Q: What does r²SCAN give for Sc₄Sr₃O₉ in R-3m?
A: The heat of formation is -3.51 eV/atom.